DFT results

| Crystal | Space group | System | Theory | Result | measured |
|---|---|---|---|---|---|
| ordered InP0.2As0.8 | Imm2 | under biaxial strain of +0.75% in the (100) plane | PET-OMat-S (machine-learned potential) | E(ε) − E(0) 1.070 meV per atom; half-trace of the in-plane stress tensor (compression negative) 0.769 GPa | - |
| 3C-SiC | F-43m | - | AM05 | total (electronic + ionic) dielectric constant 10.4 | static permittivity 10 (3C) |